compound & symmetry & system & theory & remark & result \\
\hline
an O vacancy near the interface of GeO2 on Ge(110) & - & 4.4 Å into the amorphous GeO2 from interface 1, at a site bonded to 2 Ge & DFT-HSE06 & one site in one model; one charge is only metastable; this method missed its lab check; includes rebonding & mass-weighted displacement ΔQ between the charge states (+2/0) 22.7 amu^½ Å \\
alpha-quartz silicon(IV) oxide & P3$_{2}$21, trigonal & pair made of an interstitial Na atom and a Hf substitutional on Si, total spin moment of 0 μB in the +1 charge state and 1 μB in the 0 charge state & HISS & one charge is never the lowest (negative U) & mass-weighted displacement ΔQ between the charge states (+1/0) 4.73 amu^½ Å; largest displacement of an atom between the charge states (+1/0) 0.41 Å \\
m-zirconium oxide & - & N substitutional on O, O site surrounded by 3 Zr atoms averaging 2.09 Å away, m$_{tot}$(q = +5) = 0 μB, m$_{tot}$(q = +4) = 1 μB & DFT-HSE06 & it has rearranged away from the named sites & mass-weighted displacement ΔQ between the charge states (+5/+4) 2.29 amu^½ Å; largest displacement of an atom between the charge states (+5/+4) 0.25 Å \\
rutile tin(IV) oxide & - & Ca substitutional on Sn, total spin moment of 1 μB in the -1 charge state and 0 μB in the -2 charge state & DFT-r2SCAN & - & mass-weighted displacement ΔQ between the charge states (-1/-2) 0.71 amu^½ Å; largest displacement of an atom between the charge states (-1/-2) 0.02 Å \\
HfZrO$_{4}$ (hafnium zirconate) & Pc, monoclinic & pair made of the O vacancy and a Mg substitutional on Hf, at an O site coordinated by 2 Hf and 1 Zr (mean distance 2.11 Å), magnetic moment 1 μB in charge state -1 and 0 μB in charge state -2, metastable configuration in charge state -2 & DFT-HSE06 & - & mass-weighted displacement ΔQ between the charge states (-1/-2) 2.50 amu^½ Å; largest displacement of an atom between the charge states (-1/-2) 0.17 Å \\
rutile germanium oxide & - & Ni substitutional on Ge, total spin moment of 0 μB in the 0 charge state and 1 μB in the -1 charge state & DFT-HSE06 & - & mass-weighted displacement ΔQ between the charge states (0/-1) 1.20 amu^½ Å; largest displacement of an atom between the charge states (0/-1) 0.12 Å \\
diamond cubic Si & Fd-3m & Al on Si's site next to Pt on Si's site, net spin 0 μB at charge +1 and 1 μB at charge 0 & HISS & - & mass-weighted displacement ΔQ between the charge states (+1/0) 2.78 amu^½ Å; largest displacement of an atom between the charge states (+1/0) 0.15 Å \\
interstitial hydrogen near the interface between amorphous Al$_{2}$O$_{3}$ and bixbyite In$_{2}$O$_{3}$(001) & - & 0.9 Å into the bixbyite In2O3 from interface 1, bonded to 1 O at charge +1, bonded to 1 Al + 1 In at charge -1 & DFT-HSE06 & one site in one model; one charge is only metastable; includes a wider rearrangement of the stack; its depth differs with its charge; this method missed its lab check; includes rebonding & mass-weighted displacement ΔQ between the charge states (+1/-1) 15.7 amu^½ Å \\